Calculated properties

- monoclinic HfO2, substitutional Hg impurity at the Hf site (HgHf), spin magnetic moments of 0 and 1 μB in charge states 0 and -1, respectively: HSE (remark: a lower electronic state was found; such values missed their lab check) relaxation energy (charge 0, from the geometry of charge -1) 1.44 eV, relaxation energy (charge -1, from the geometry of charge 0) 4.20 eV
- gaseous PO2I, name: iododioxophosphorus: ωB97X-D3(BJ) harmonic wavenumber (mode 1 of 6 in ascending order) 226 cm-1, harmonic wavenumber (mode 2 of 6 in ascending order) 288 cm-1, harmonic wavenumber (mode 3 of 6 in ascending order) 364 cm-1, harmonic wavenumber (mode 4 of 6 in ascending order) 514 cm-1, harmonic wavenumber (mode 5 of 6 in ascending order) 1187 cm-1, harmonic wavenumber (mode 6 of 6 in ascending order) 1493 cm-1
- the gas-phase dissociative electron attachment e⁻ + TaF(NH2) → Ta(NH2)⁻ + F: B2GP-PLYP-D3(BJ)//ωB97X-D3(BJ) (remark: not checked against measurements; a ground state's spin is unsure; spin-contaminated) thermochemical threshold energy at 0 K 6.41 eV
- amorphous TiO2 with 4.1 OH per nm², reaction O-H* + Hf(MeCp)2Me(OMe) → O-Hf(MeCp)2Me* + MeOH (Hf(MeCp)2Me(OMe) = methoxo(methyl)bis(methylcyclopentadienyl)hafnium), 1.46 nm² cell: r2SCAN+rVV10 (remark: one patch of a glass that a learned potential made) Bader charge of the reacting H atom at the transition state 0.64 e, Bader charge of the reacting Hf atom at the transition state 2.28 e
- reaction Ru(CH3NC(CH3)NCH2)(Me-amd)* → Ru(Me-amd)* + CH3NC(CH3)NCH2* on Ru(10-11), Me-amd: N,N'-dimethylacetamidinate: r2SCAN+rVV10//rev-vdW-DF2 (remark: the same calculation in rev-vdW-DF2 missed its lab check; the barrier may be too low, as DFT didn't follow the whole path) activation barrier from the adsorbed reactant 1.28 eV
- bond scission of adsorbed CF2O that gives CF2* and O* on tungsten (110): optB88-vdW//rev-vdW-DF2 (remark: not checked against measurements) reaction energy (each species adsorbed separately) -1.18 eV
- clean Cu(111) surface, reaction MoF6 → MoF5* + F*, slab cell with a surface area of 0.88 nm²: r2SCAN+rVV10 (remark: not checked against measurements) reaction energy (from the separated reactants to the adsorbed products) -0.86 eV
- amorphous In-Ga-Zn-O (In:Ga:Zn = 3:1:1), In atom (bonded to 5 O at 2.01 to 2.33 Å), undefected host, quenched structure no. 4: HSE06 on r2SCAN geometries (remark: such values missed their lab check, which had only other elements; a learned potential made the glass) quadrupole coupling C_Q of ¹¹⁵In -375 MHz